{"formula": "Rh3Te8", "sg": "R-3", "case": "r2SCAN structure", "xc": "HSE06 + Boltzmann transport with a constant mean free path", "remark": "the same calculation in r2SCAN missed its lab check; without dispersion, so weakly bound layers or chains may lie too far apart; so anisotropic that a polycrystal's value can lie far from the mean", "ordinary Hall coefficient for B ∥ a and ωcτ ≪ 1 at 295 K (RH < 0 for electrons) [×10⁻¹⁰ m³/C]": -16.7, "low-field ordinary RH (295 K, H ∥ c) [×10⁻¹⁰ m³/C]": -14.3, "direction-averaged ordinary low-field Hall coefficient RH at 295 K (negative for electrons) [×10⁻¹⁰ m³/C]": -15.9}